cubic Ni₅Sc (F4̄3m) by r2SCAN → B0 175 GPa